Calculated properties

MgPt5Pd2 [I4/mmm] by hybrid DFT (HSE06) => volume 15.0 Å³ per atom
hexagonal Ge1 Ni6 Zn1 [P-6m2] by DFT (PBEsol) => volume 10.9 Å³ per atom
tetragonal As3 P1 Si4 Ta2 V2 [I4mm] by DFT (r2SCAN) => volume 14.9 Å³ per atom
MgCd2Zn4Te7 [R3m] by MACE-MPA-0 (machine-learned potential) => volume 32.4 Å³ per atom